Simulation summary

tetragonal WPd3 in #139 by r²SCAN => atomic volume 15 Å3/atom